amorphous SiO2 surface bearing 4.1 OH groups per nm², reaction O-H* + acetone → O-(acetone·H)*, A = 1.45 nm², P = 10 Pa | transition-state theory on ωB97M-V//r2SCAN+rVV10 (remark: r2SCAN+rVV10 missed its lab check on sticking probabilities; one patch of a glass that a learned potential made; the product can fall back, so it assumes a further step that takes 1 s; the slab has a lower form) | log10 of the net rate per site in s⁻¹, ignoring competing reactions (150 °C): -8.8 | log10 of the net rate per site in s⁻¹, ignoring competing reactions (250 °C): -9.9 | log10 of the net rate per site in s⁻¹, ignoring competing reactions (350 °C): -10.6 | log10 of the net rate per site in s⁻¹, ignoring competing reactions (450 °C): -11.2